DFT results

| Crystal | Space group | System | Theory | Remark | Calculated band gap [eV] | experiment |
|---|---|---|---|---|---|---|
| ReCl$_6$ | P$\bar{3}$1m, trigonal | +2% biaxial strain parallel to (0001) | r2SCAN+rVV10 | - | 0.00 | - |
| ZrO5 | Cmcm | - | r2SCAN+D3(BJ) | - | 0.00 | - |
| Sn3SeTe2 | C2/c | - | SOGGA | - | 0.00 | - |
| CsY$_2$TlTe$_4$ | P$\bar{6}$m2, hexagonal | +1.2% biaxial strain parallel to (0001) | HSE06 | - | 1.74 | - |
| BaSrZr$_2$O$_6$ | Imm2, orthorhombic | - | HSE06@PBE | - | 5.36 | - |
| K$_3$TaSe$_3$Te | Cmc2$_1$, orthorhombic | - | LDA | - | 1.71 | - |
| AuHg$_4$ | I4/m, tetragonal | - | WC | - | 0.00 | - |
| Zr6FeCd5 | Immm | at 4 GPa | r2SCAN+SOC | - | 0.00 | - |
| SO$_2$ | Aea2, orthorhombic | - | HSE06+D3(BJ) | - | 4.09 | - |
| antiperovskite Ba$_3$SnO | - | +3% biaxial strain parallel to (001) | BLYP | - | 0.00 | - |
| TiVS$_2$Se$_2$ | P$\bar{6}$m2, hexagonal | - | HSE06 | - | 0.00 | - |
| Ca$_4$AgSnN$_2$ | Amm2, orthorhombic | - | LAK | - | 0.00 | - |
| Ta$_2$Mn$_3$Au | P6$_3$/mmc, hexagonal | - | r²SCAN | - | 0.00 | - |
| Nb$_2$C | P$\bar{3}$m1, trigonal | - | PBEsol+DMFT | - | 0.00 | NbC0.5 (alloy, orthorhombic): band gap 0 eV (a metal, no gap) |
| AgAuCdO$_2$ | C2/c, monoclinic | - | B1WC | - | 1.03 | - |
| HfZrSnO₆ (hafnium zirconium tin oxide) | I4mm | - | MS-B86bl | - | 1.80 | - |
| ScIr$_2$Al | Fm$\bar{3}$m, cubic | cell parameters taken from ScIr$_2$Cd | HSE06 | - | 0.00 | - |
| BTe$_3$O$_3$F$_{15}$ | P6$_3$/m, hexagonal | +1.5% biaxial strain parallel to (0001) | r2SCAN+D3(BJ) | - | 5.02 | - |
| Ti$_4$S$_4$Se$_3$Te | P3m1, trigonal | - | LDA | - | 0.00 | - |
| HfZrTiSiO$_8$ | I$\bar{4}$, tetragonal | - | r²SCAN | - | 3.53 | - |
| C7H5FO2 | P21 | - | HSE06+D3 | - | 3.28 | - |
| V$_2$Mn$_3$CoGe$_2$ | R3m, rhombohedral | - | r²SCAN | - | 0.00 | - |
| BaSrRu$_2$Rh$_4$In$_8$ | P2/m, monoclinic | - | HISS+SOC | - | 0.00 | - |
| Ta2Ni2AlIn | P-4m2 | - | LDA | doubtful: the gap is so narrow that the bands may be crossed or inverted | 0.06 | - |